[r2SCAN+rVV10] a bilayer of ZrSSe (Se-Zr-S from the bottom) on ZrS2 in AbC BaC stacking, sites lettered from the bottom, anions in capitals, strained to a common lattice (remark: not checked against measurements): total energy minus that of the AbC AcB-stacked structure = 2.06 meV per unit cell, vdW gap d_vdW (atomic plane to atomic plane) = 3.121 Å, ΔV (top vacuum − bottom vacuum) = 1.6 mV, interlayer shear mode (SM) frequency for rigid layers = 15.5 1/cm, interlayer breathing mode frequency in the rigid-layer approximation = 35.9 1/cm, electron transfer between the layers (positive when the upper layer gains electrons) = 0.89 ×10¹² cm⁻²